r2SCAN+rVV10 gives MoOCl4 adsorbed on clean (111) surface of rhodium (0.99 nm² of surface per supercell) (remark: a lower, reacted state exists; r2SCAN+rVV10's magnetism here may be an artefact) a nearest-neighbour distance from the molecule's Mo to surface Rh of 2.55 angstrom, a nearest-neighbour distance from the molecule's Cl to surface Rh of 2.40 angstrom, a maximum Mo-Cl bond elongation upon adsorption of 15 % and a net molecular charge in the adsorbed state (Bader partitioning) of -0.68 e.